Calculated properties

r2SCAN with a full core hole run on amorphous InGaZnO₄ with a low mass density of 5.53 g cm⁻³, O atom (neighbours Ga at 1.90 Å (which has 5 O), In at 2.25 Å (6 O), In at 2.25 Å (6 O), In at 2.32 Å (5 O)), no defects, quench #1, broadening = 1 eV, energy calibrated to expt. ZnO peak (remark: not checked against measurements; a learned potential made the glass) finished: peak cross-section of the O K-edge absorption (1st of 4 peaks) = 0.79 Mb, peak cross-section of the O K-edge absorption (2nd of 4 peaks) = 0.87 Mb, peak cross-section of the O K-edge absorption (3rd of 4 peaks) = 0.78 Mb, peak cross-section of the O K-edge absorption (4th of 4 peaks) = 0.55 Mb